Calculated properties

[La(C$_{3}$H$_{3}$O$_{4}$)(H$_{2}$O)$_{8}$]²⁺(aq), tricapped trigonal prismatic, singlet, ligand bound by 1 carboxyl O, protonated at carboxyl O; ligand, in any protonation state: malonate
functional: B3LYP-D4/C-PCM with no outer waters
La–O_carboxyl bond distance: 2.582 Å
r$_{min}$(La–O$_{water}$): 2.643 Å
largest La–O$_{w}$ bond distance: 2.682 Å